Computed values

r²SCAN predicts that PuNi₂GeH in Cmcm has a (ρλ)_max (worst transport axis) of 35.3 ×10⁻¹⁶ Ω m².